Simulation summary

We ran PET-MAD-S 1.6+D3(BJ) (machine-learned potential) on a neutral vacant W site (Vac_W) in ordered W0.5Mo0.5S2 (space group P-6m2) (vs. pure elements, 24 atoms/cell) and found that its energy of formation is 5.6 eV.
When the (110) surface of rock-salt TiN (space group Fm-3m) (10.4 Å film) is calculated with GGA-PBE, the N(E) within ~0.2 eV of EF is 0.456 states/eV per atom.
When a neutral Ag-on-Cu antisite in AgCuO (space group Cmme) (24-atom cell, from the pure elements) is calculated with PBEsol+D3 (remark: doubtful: it includes the strain energy of another functional's geometry), the energy of formation is 0.4 eV.
We ran GGA-PBEsol on the chalcopyrite MgGeAs2 (110) surface (6.3 Å thick layer) and found that its surface energy σ is 0.7 J/m2.